First-principles data

InP, substitutional Si on the In site complexed with a H interstitial, q = +1, S = 1/2, approximately C_3v symmetry
functional: DD-PBE0 on HSE06 geometries
remark: this charge is never the stable one
N↑ − N↓ summed over all H atoms: 0.15 electrons
N↑ − N↓ summed over all In atoms: 0.11 electrons
N↑ − N↓ summed over all P atoms: 0.51 electrons
N↑ − N↓ summed over all Si atoms: 0.24 electrons

zircon-type HfSiO₄, substitutional Y on the Hf site complexed with a H interstitial, charge state +1, total spin 1/2, approximate point group C1
functional: r2SCAN on HSE06 geometries
N↑ − N↓ summed over all H atoms: 0.00 electrons
N↑ − N↓ summed over all Hf atoms: -0.02 electrons
N↑ − N↓ summed over all O atoms: 1.04 electrons
N↑ − N↓ summed over all Si atoms: -0.02 electrons
N↑ − N↓ summed over all Y atoms: 0.00 electrons

MgO, substitutional Sc on the Mg site complexed with a H interstitial, q = +1, S = 1/2, approximately C_3v symmetry
functional: PBEsol on HSE06 geometries
remark: this charge is never the stable one
N↑ − N↓ summed over all H atoms: 0.40 electrons
N↑ − N↓ summed over all Mg atoms: 0.03 electrons
N↑ − N↓ summed over all O atoms: 0.49 electrons
N↑ − N↓ summed over all Sc atoms: 0.07 electrons